Computed values

When ScAuGeO5 [Cc, monoclinic] is calculated with DFT (r2SCAN), the total magnetic moment per atom is 0.00 Bohr magnetons per atom.
When Nb2Zn2Te5 [P1, triclinic] is calculated with r2SCAN+rVV10 (remark: the magnetic order is undecided), the total magnetic moment per atom is 0.01 Bohr magnetons per atom.
In experiments on PtF3 (LiSbF6 type, R-3), the saturation moment per atom is 0.2 μB (4.2 K, magnetization vs 1/H). We ran r2SCAN+rVV10 on PtF3 [P-1] and found that its total magnetic moment per atom is 0.00 Bohr magnetons per atom.
When CsCuGaAt5 [P3] is calculated with r2SCAN+rVV10, the total magnetic moment per atom is 0.00 Bohr magnetons per atom.
We ran r2SCAN+rVV10 on Ag2Ge2RuS5 [R-3m, rhombohedral] and found that its total magnetic moment per atom is 0.00 Bohr magnetons per atom.
We ran r2SCAN+rVV10 on RuTiTeO7 [P21, monoclinic] and found that its total magnetic moment per atom is 0.00 Bohr magnetons per atom.
When Sn4Fe8NbTa2Ti [P4/mmm, tetragonal] is calculated with DFT (r2SCAN), the total magnetic moment per atom is 0.00 Bohr magnetons per atom.
When MoWBeZnN4 [Pm, monoclinic] is calculated with DFT (r2SCAN), the total magnetic moment per atom is 0.00 Bohr magnetons per atom.